Calculated properties

crystal; space group; system; method; remark; maximum zone-center phonon frequency (no LO-TO splitting) [1/cm]
InTe; Fm-3m; -3% uniaxial strain along [111], other dimensions held; CHGNet 0.3.0 (machine-learned potential); without LO-TO splitting; 22
ordered PbS₀.₂₅Se₀.₅Te₀.₂₅; P4/mmm, #123; (001) biaxial strain, ε = -0.5%; GFN1-xTB (tight binding); without LO-TO splitting; 241